* MgCd$_{2}$Sc$_{6}$Zn$_{3}$ (Cmmm): PET-MAD-S 1.6 (machine-learned potential) bulk modulus B 68 GPa
* Ga4In2As5Sb (P3m1): DFT (PBEsol) bulk modulus B 59 GPa
* MgPb$_{5}$SSe$_{5}$ (P2/m): DFT-LDA calculated energy band gap 0.00 eV
* BaGa2SeSTe2 (Ama2): HSE06 hybrid DFT calculated energy band gap 2.02 eV
* Mo$_{3}$W (Pm$\bar{3}$n): r2SCAN+SOC calculated energy band gap 0.00 eV
* La$_{2}$O$_{2}$ClI (P4mm): r2SCAN meta-GGA calculated energy band gap 3.93 eV
* Cs$_{6}$H$_{4}$IBr (C2/m): r2SCAN meta-GGA mean atomic volume 39.3 A^3/atom
* GaAlAs$_{2}$ (Pmm2), with the lattice vectors of GaAlP$_{2}$: r2SCAN meta-GGA lowest zone-center optical phonon frequency (negative if imaginary) 59.65 cm^-1, mean electronic dielectric constant ε$_{∞}$ 9.022, zero-frequency electronic refractive index (directional average) 3.004
* Ti$_{2}$NbMoN$_{2}$ (P4mm): BEEF-vdW (remark: doubtful: the cells may differ in a second way, such as a distortion that only some of them made, so their differences needn't come from the stated change) excess enthalpy over a mechanical mixture of P4/nmm TiMoN and P4/nmm TiNbN 34.35 meV atom⁻¹
* Zr$_{4}$AlC$_{2}$As (P$\bar{6}$m2): HSE06 hybrid DFT mean atomic volume 16.8 A^3/atom
* AsOF (Pna2$_{1}$), uniaxial strain ∥ [001]: +3%: HSE06+D3(BJ) calculated energy band gap 5.41 eV
* Ga$_{4}$TeSe$_{2}$S (Pm): rev-vdW-DF2 (remark: doubtful: it includes the strain energy of another functional's geometry) heat of formation -0.52 eV/atom
* Ca2AuPd (P4/mmm): HSE12s mean atomic volume 23.5 A^3/atom
* CuAuSn (I4mm): r2SCAN meta-GGA (remark: doubtful: the k-mesh, or the interpolation on it, may be too coarse) DOS within ~0.2 eV of E$_{F}$ 0.296 states/eV per atom, Fermi-surface average of v$_{F}$ 10.54 10⁵ m/s
* GaB$_{2}$N$_{2}$P (P3m1): r2SCAN+D3(BJ) mass density 3.909 g/cm3, average distance from each atom to its closest neighbor 1.795 Å, cell length a 2.671 Å, c 20.66 Å, mean distance between the Ga site and its first-shell neighbors 2.102 Å
* β-InSe (P63/mmc), +1% uniaxial strain along [11-20], other dimensions held: PET-OMAD-S+D3(BJ) (machine-learned potential) lowest zone-center optical phonon frequency (negative if imaginary) 20.23 cm^-1